We ran HSE on Fe on Zr's site in monoclinic ZrO2 (space group P21/c) (charge -1, spin 5/2, about C1 symmetry, nucleus: O with 1 Fe at 1.96 Å and 2 Zr at 2.03 to 2.14 Å, 1.96 Å from the atom with the most spin) and found that its oxygen-17 hyperfine interaction tensor eigenvalue closest to zero is -10.7 MHz, its intermediate-magnitude principal value of the ¹⁷O hyperfine tensor is -12.0 MHz, its ¹⁷O principal hyperfine coupling constant (largest in magnitude) is -19.7 MHz and its core spin-polarisation contribution to A_iso(¹⁷O) is 3.69 MHz. When an As substitutional on Al (As_{Al}) in alpha-alumina (charge +1, spin 1/2, about C3 symmetry, nucleus: O with 3 Al at 1.87 to 1.99 Å and 1 As at 1.93 Å, 1.93 Å from the atom with the most spin, mean of 3 alike) is calculated with HSE (remark: this charge is never the stable one), the oxygen-17 hyperfine interaction tensor eigenvalue closest to zero is -80.0 MHz, the intermediate-magnitude principal value of the ¹⁷O hyperfine tensor is -80.2 MHz, the ¹⁷O principal hyperfine coupling constant (largest in magnitude) is -153 MHz and the core spin-polarisation contribution to A_iso(¹⁷O) is 18.8 MHz.